Calculated properties

formula, symmetry, functional, volume [A^3/atom]
tetragonal AgTe2Tm, No. 113, DFT-PBEsol, 28.1
tetragonal BaFLiSe, No. 129, WC, 21.1